DFT results

PET-OMat-S (machine-learned potential) predicts that Au2CuGa in P4/mmm has a single-crystal elastic constant C44 of 38.05 GPa, an isotropic Poisson ratio (VRH) of 0.423, an isotropic aggregate VP of 3.156 km/s, a S-wave velocity of the polycrystalline material of 1.150 km/s and a Debye temperature from elastic wave velocities of 154.4 K.
SevenNet-0 (machine-learned potential) predicts that LaGaSn in P6/mmm has a single-crystal elastic constant C44 of 6.74 GPa and an isotropic Poisson ratio (VRH) of 0.468.
PET-OMat-S (machine-learned potential) gives Mn4Pd5 in I4/mmm (remark: not the ground state) a single-crystal elastic constant C44 of 74.28 GPa, an isotropic Poisson ratio (VRH) of 0.323, an isotropic aggregate VP of 4.370 km/s, a S-wave velocity of the polycrystalline material of 2.236 km/s and a Debye temperature from elastic wave velocities of 301.9 K.
DFT (r2SCAN) predicts that CoAg2Cu in P4/mmm (on the lattice of CoPt2Cu) has a single-crystal elastic constant C44 of 99.10 GPa and a highest spin magnetic moment among all atomic sites of 1.986 μ_B.